{"compound": "IrW3Ta4", "space_group": "Pmmm, orthorhombic", "system": "point defect Zr_Ta (next to 2 Ir and 6 W), 1/16 substitution", "method": "GGA-PBEsol", "substitutional energy [eV]": 0.3}
{"compound": "BaSiSe3", "space_group": "C2/m, monoclinic", "system": "point defect In_Si, 1/8 substitution", "method": "r²SCAN", "substitutional energy [eV]": 1.3}
{"compound": "Hf5Si3", "space_group": "P-31m, trigonal", "system": "point defect La_Hf (15-fold site), 1/30 substitution", "method": "r²SCAN", "substitutional energy [eV]": 1.5}
{"compound": "NiSi", "space_group": "Pmmn, orthorhombic", "system": "point defect Co_Ni, 1/16 substitution", "method": "r²SCAN", "substitutional energy [eV]": 0.0}
{"compound": "Ni6FeGe", "space_group": "P4/mmm, tetragonal", "system": "point defect Co_Fe, 1/4 substitution", "method": "GGA-PBEsol", "substitutional energy [eV]": 0.5}
{"compound": "SnGeSi3", "space_group": "R-3m, rhombohedral", "system": "point defect Bi_Sn, 1/6 substitution", "method": "GGA-PBEsol", "remark": "doubtful: it relaxed to a cell whose proportions differ from the given one's by over 8%", "substitutional energy [eV]": 1.0}
{"compound": "Ni2ScAsO6", "space_group": "R3, rhombohedral", "system": "point defect Ti_Sc, 1/4 substitution", "method": "r²SCAN", "substitutional energy [eV]": 2.2}
{"compound": "Hf6O", "space_group": "R-3, rhombohedral", "system": "point defect Zr_Hf, 1/24 substitution", "method": "BLYP", "remark": "doubtful: it includes the strain energy of another functional's geometry", "substitutional energy [eV]": 0.0}
{"compound": "Pt3HfS8", "space_group": "C2/m, monoclinic", "system": "point defect Al_Pt (site 2 of 2), 1/9 substitution", "method": "r²SCAN", "remark": "doubtful: it includes the strain energy of another functional's geometry", "substitutional energy [eV]": -1.3}
{"compound": "AgCNS", "space_group": "Pnnm, orthorhombic", "system": "point defect Hg_Ag, 1/8 substitution", "method": "MS1", "remark": "doubtful: it includes the strain energy of another functional's geometry", "substitutional energy [eV]": 1.1}
{"compound": "CaF2", "space_group": "Pnma, orthorhombic", "system": "point defect Pb_Ca, 1/8 substitution", "method": "r²SCAN", "substitutional energy [eV]": 5.2}
{"compound": "Ti3Hf3GeSi2", "space_group": "P31m, trigonal", "system": "point defect Zr_Hf, 1/9 substitution", "method": "GGA-PBEsol", "substitutional energy [eV]": -0.2}
{"compound": "H2FePO5", "space_group": "C2/c, monoclinic", "system": "point defect Ni_Fe, 1/4 substitution", "method": "r²SCAN", "remark": "not the ground state; doubtful: the cell isn't fully relaxed", "substitutional energy [eV]": 1.8}
{"compound": "WCaO4", "space_group": "C2/c, monoclinic", "system": "point defect Re_W, 1/4 substitution", "method": "GGA-PBEsol", "substitutional energy [eV]": 3.1}
{"compound": "HgCd7S6Te2", "space_group": "P3m1, trigonal", "system": "point defect As_S (site 1 of 6), 1/18 substitution", "method": "rev-vdW-DF2", "remark": "doubtful: it includes the strain energy of another functional's geometry", "substitutional energy [eV]": 2.2}
{"compound": "Ga2Ba3Si2", "space_group": "C2/m, monoclinic", "system": "point defect Al_Si, 1/10 substitution", "method": "HSE", "remark": "doubtful: it includes the strain energy of another functional's geometry", "substitutional energy [eV]": 0.6}